Formula  Symmetry  Functional  Result
Pb4La3Li2  #12  r2SCAN  interband contribution to ε_2 at 3 eV 15; interband contribution to ε_2 at 5 eV 6.1
RbLaVS4  P-1  HSE06  calculated E_g 1.77 eV
Zn2Au4MgY  #166  r2SCAN  elastic stiffness C11 167 GPa; elastic stiffness C12 80.7 GPa; elastic stiffness C13 77.8 GPa; elastic stiffness C33 102 GPa; elastic stiffness C44 29.6 GPa; elastic stiffness C14 -19.1 GPa
VHfCl6  #163  r²SCAN+U+rVV10  net magnetization 0.00 μB per atom
PbRbCsBr4  #107  r²SCAN+rVV10  calculated E_g 2.48 eV
Cr3Si4  #139  r2SCAN  formation energy per atom -0.19 eV/atom
C17H10F5FeNO  P21  r²SCAN+rVV10 shifted to the HSE06 gap  RI at 589 nm (almost normal to the bc plane) 1.78; refractive index (589 nm, 6° from c) 1.86; refractive index n_b at 589 nm 2.04
MnB2O4  #14  r²SCAN+U  net magnetization 0.00 μB per atom